DFT results

Compound; Symmetry; System; Functional; Defect formation energy at the valence band maximum (q = +1) [eV]; Defect formation energy at the valence band maximum (q = -1) [eV]
MgNH; P6/m; interstitial H, in equilibrium with the phases into which the crystal would decompose; r2SCAN with HSE06 band edges; -1.57; 4.12